| crystal | space group | case | theory | remark | formation energy [eV] |
|---|---|---|---|---|---|
| LiYF4 | I41/a | neutral Li-on-Y antisite, 24-atom cell, from the pure elements | SevenNet-0+D3(BJ) (machine-learned potential) | doubtful: the cell, or its vacuum, may be too small for this result | 12.4 |
| MnNi$_{14}$As | #123 | neutral Ni monovacancy (V$_{Ni}$) (site 1 of 5), 32-atom cell, from the pure elements | r2SCAN | - | 1.5 |
| RbZn$_{4}$P$_{3}$ | #166 | neutral P monovacancy (V$_{P}$) (4-fold site), 32-atom cell, from the pure elements | MACE-MPA-0 (machine-learned potential) | - | 1.5 |
| Pt$_{4}$Cu$_{5}$Ge | #2 | neutral Pt monovacancy (V$_{Pt}$) (next to 8 Cu, 1 Ge and 3 Pt), 30-atom cell, from the pure elements | r2SCAN | - | 1.6 |
| RaCuB$_{2}$O$_{5}$ | #5 | neutral interstitial Cu (Cu$_{i}$), 27-atom cell, from the pure elements | r2SCAN+rVV10 | - | 1.7 |
| NaHgSe | #12 | neutral Hg monovacancy (V$_{Hg}$), 24-atom cell, from the pure elements | PET-OMat-S (machine-learned potential) | doubtful: the cell, or its vacuum, may be too small for this result | 0.8 |
| NbMnPd$_{14}$ | #123 | neutral Pd monovacancy (V$_{Pd}$) (site 2 of 5), 32-atom cell, from the pure elements | PBEsol | - | 1.5 |
| Ti4BiN2S | P-6m2 | neutral Ti-on-Bi antisite, 32-atom cell, from the pure elements | r2SCAN | - | 0.0 |
| YInSe3 | P3m1 | neutral Se vacancy (next to 1 In), 35-atom cell, from the pure elements | LDA | doubtful: it includes the strain energy of another functional's geometry | 2.1 |
| Cs$_{2}$PdCuCl$_{6}$ | #139 | neutral interstitial Cs (Cs$_{i}$), 30-atom cell, from the pure elements | HSE06 | doubtful: it includes the strain energy of another functional's geometry | -0.3 |
| Sr$_{2}$Pd$_{4}$Zn$_{5}$ | #69 | neutral Pd monovacancy (V$_{Pd}$), 33-atom cell, from the pure elements | r2SCAN+SOC | doubtful: it includes the strain energy of another functional's geometry | 1.7 |
| Sr$_{2}$Pt$_{3}$PdAl$_{4}$ | #115 | neutral Al-on-Pt antisite (Al$_{Pt}$) (4-fold site), 30-atom cell, from the pure elements | r2SCAN | - | 2.1 |
| ScAgZn$_{2}$ | #225 | neutral Sc-on-Ag antisite (Sc$_{Ag}$), 32-atom cell, from the pure elements | AM05 | doubtful: it includes the strain energy of another functional's geometry | 0.2 |
| ordered AlP$_{0.6}$As$_{0.4}$ | #5 | neutral P monovacancy (V$_{P}$) (site 1 of 2), 30-atom cell, from the pure elements | HSE06 | - | 4.8 |
| ordered Hf$_{0.5}$Ti$_{0.5}$S$_{2}$ | #11 | neutral interstitial S (S$_{i}$), 36-atom cell, from the pure elements | LDA | doubtful: it includes the strain energy of another functional's geometry | 0.3 |
| Mg13Co | C2/m | neutral Mg vacancy (site 2 of 5), 28-atom cell, Mg-rich | PET-OMat-S (machine-learned potential) | - | 0.8 |
| Ca2MgAu | P4/mmm | neutral Ca vacancy, 32-atom cell, from the pure elements | HSE06 | doubtful: it includes the strain energy of another functional's geometry | 1.2 |
| Sc$_{4}$Ga$_{3}$Ge | #25 | neutral Ge-on-Sc antisite (Ge$_{Sc}$) (next to 6 Ga and 1 Ge), 32-atom cell, from the pure elements | SevenNet-0 (machine-learned potential) | doubtful: it relaxed to a cell whose proportions differ from the given one's by over 8% | 1.5 |
| Rh$_{7}$Al | #225 | neutral Rh monovacancy (V$_{Rh}$) (next to 12 Rh), 32-atom cell, Al-rich | r2SCAN | doubtful | 1.9 |
| Hg$_{5}$ZnTe$_{6}$ | #156 | neutral Te monovacancy (V$_{Te}$) (site 6 of 6), 48-atom cell, from the pure elements | r2SCAN | - | 1.4 |
| Hf$_{3}$Nb$_{4}$C$_{2}$N$_{5}$ | #8 | neutral N monovacancy (V$_{N}$) (site 3 of 5), 42-atom cell, from the pure elements | r2SCAN | doubtful | 3.2 |
| Rb4Zn2PbSn | Amm2 | neutral Sn-on-Pb antisite, 32-atom cell, from the pure elements | HSE06 | doubtful: it includes the strain energy of another functional's geometry | -0.1 |
| RuWO$_{5}$ | #51 | neutral O monovacancy (V$_{O}$) (next to 2 Ru and 1 W), 28-atom cell, from the pure elements | PBEsol | - | 3.3 |
| ordered In$_{0.25}$Ga$_{0.25}$Al$_{0.5}$N | #82 | neutral In-on-Ga antisite (In$_{Ga}$), 32-atom cell, from the pure elements | WC | doubtful: it includes the strain energy of another functional's geometry | 1.5 |